Task: estimate the RPBE//rev-vdW-DF2 result for the reaction CCN* → CN* + C* on Ni/Si-terminated NiSi(111).
Answer: activation barrier from the adsorbed reactant 1.86 eV

Task: estimate the rev-vdW-DF2 result for BOC(CH3)(CHC(CH3)(O))* → acac* + B* on the Ir(211) surface (acac: acetylacetonate) (remark: this method missed its lab check).
Answer: activation barrier from the adsorbed reactant 1.14 eV

Task: estimate the r²SCAN+rVV10//rev-vdW-DF2 result for the elementary step CH3NH* + * → CH3N* + H* on Rh(111) (remark: the same calculation in rev-vdW-DF2 missed its lab check; the slab's lower magnetic state isn't used).
Answer: activation barrier from the adsorbed reactant 0.84 eV

Task: estimate the optB88-vdW//rev-vdW-DF2 result for the surface reaction SiHCl3_ad → SiCl3_ad + H_ad on Si-terminated MoSi2(112) (tetragonal phase) in the presence of 16.9 coadsorbed F per nm² (1.24 nm² of surface per periodic cell) (remark: the same calculation in rev-vdW-DF2 missed its lab check on clean surfaces' barriers; the surface itself rearranges; the layer rearranges into a higher form than its reference, and a lower one may exist; may include a further rebuilding of the surface; further bonds break past the saddle).
Answer: activation barrier from the adsorbed reactant 3.34 eV, reverse activation barrier from the separately adsorbed products 2.17 eV, energy of the transition state relative to the gas-phase reactant 2.80 eV and energy of the transition state less that on the clean surface, both relative to the gas 2.76 eV

Task: estimate the rev-vdW-DF2 result for TiI4(ads) → TiI3(ads) + I(ads) on TiSi2(111) (C54 phase, Si termination, Cl precoverage 10.3 nm⁻²) (1.36 nm² of surface per periodic cell) (remark: this method missed its lab check on clean surfaces' barriers; the surface itself rearranges; the layer rearranges into a lower form than its reference; it may split as it lands; the layer has a lower arrangement that the search missed; counts from the reactant's rearranged layer; the top may be too high, as its layer is in a higher form than the reactant's; may include a further rebuilding of the surface).
Answer: activation barrier from the adsorbed reactant 1.41 eV

Task: estimate the r²SCAN+rVV10//rev-vdW-DF2 result for the reaction CHCCHCCH* → CHCCH* + CHC* on Mo(321) (remark: the same calculation in rev-vdW-DF2 missed its lab check).
Answer: activation barrier from the adsorbed reactant 0.88 eV

Task: estimate the RPBE//rev-vdW-DF2 result for the reaction Ti(N(CH3)2)2CpN* → Ti(N(CH3)2)2(Cp)* + N* on N/Ti-terminated TiN(100) (remark: a much lower path may exist; DFT didn't follow the whole path).
Answer: activation barrier from the adsorbed reactant 2.37 eV

Q: What does rev-vdW-DF2 give for the decomposition of adsorbed SiCl3OC(CH3)(CHC(CH3)(O)) to adsorbed acetylacetonate and adsorbed SiCl3 on the ruthenium/silicon-terminated (110) face of RuSi in the CsCl structure (acac: acetylacetonate) (remark: this method missed its lab check; a lower, chelated state may have been missed; DFT didn't follow the whole path)?
A: The activation barrier from the adsorbed reactant is 0.69 eV.

Q: What does r²SCAN+rVV10//rev-vdW-DF2 give for the elementary step CpAl(CH3CH(CH2)CH3)2* → CpAl(CH3CH(CH2)CH3)* + CH3CH(CH2)CH3* over CoAl(110) with mixed Al/Co termination (remark: the same calculation in rev-vdW-DF2 missed its lab check; the slab's lower magnetic state isn't used)?
A: The activation barrier from the adsorbed reactant is 0.36 eV and the energy of the transition state relative to the gas-phase reactant is -3.16 eV.

Task: estimate the optB88-vdW//rev-vdW-DF2 result for the reaction Ni(iPr-dad)2* → Ni(iPr-dad)* + iPr-dad* on Si-terminated NiSi2(111) (iPr-dad: 1,4-diisopropyl-1,4-diazabutadiene) (remark: the same calculation in rev-vdW-DF2 missed its lab check; the path may rise further; only an estimate, as no saddle converged).
Answer: activation barrier from the adsorbed reactant 0.62 eV and energy of the transition state relative to the gas-phase reactant -0.87 eV

Task: estimate the optB88-vdW//rev-vdW-DF2 result for the elementary step BH2* + * → BH* + H* on Ru(10-15) (remark: the same calculation in rev-vdW-DF2 missed its lab check).
Answer: activation barrier from the adsorbed reactant 0.17 eV

Task: estimate the rev-vdW-DF2 result for the surface reaction CHCHCH(a) → C2H2(a) + CH(a) over Si-terminated PtSi(011) (axes b < a < c) (remark: this method missed its lab check; the surface itself rearranges).
Answer: activation barrier from the adsorbed reactant 2.50 eV

Task: estimate the RPBE//rev-vdW-DF2 result for removal of the CH3CH(CH2)NC(CH3)NCH(CH3)CH3 ligand from adsorbed Co(CH3CH(CH2)NC(CH3)NCH(CH3)CH3) on Co(0001) to form Co* + CH3CH(CH2)NC(CH3)NCH(CH3)CH3*.
Answer: activation barrier from the adsorbed reactant 1.48 eV

Q: What does r²SCAN+rVV10//rev-vdW-DF2 give for the dissociation of adsorbed Al(N(CH3)2) into Al* and N(CH3)2* on W(110) (remark: the same calculation in rev-vdW-DF2 missed its lab check)?
A: The activation barrier from the adsorbed reactant is 0.62 eV.

Task: estimate the RPBE//rev-vdW-DF2 result for the dissociation of Mo(OH)Cl* into MoCl* and OH* on Mo/N-terminated β-Mo2N(001).
Answer: activation barrier from the adsorbed reactant 0.89 eV

Task: estimate the r²SCAN+rVV10//rev-vdW-DF2 result for the elementary step *HCl → *Cl + *H on the Al-terminated (001) surface of θ-phase CuAl2 (remark: the same calculation in rev-vdW-DF2 missed its lab check).
Answer: activation barrier from the adsorbed reactant 0.05 eV and energy of the transition state relative to the gas-phase reactant -0.18 eV